First-principles data

Within PBEsol, an ordered alloy with Ga substituting for 1 of 8 Al atoms in AlN [P63mc, no. 186] (wurtzite phase, neutral Al7GaN8 cell with P3m1 symmetry) is found to have an average lattice parameter a referred to the host unit cell of 3.122 Å and a c_avg (host-cell basis) of 5.016 Å. An ordered alloy with Sn substituting for 1 of 8 Si atoms in Si [Fd-3m, no. 227] (cell formula Si7Sn, SG P-43m, charge 0) was studied in r2SCAN, where its average lattice parameter a referred to the host unit cell equals 5.579 Å and its ΔV per Sn atom vs. the undoped host equals 12.6 Å3.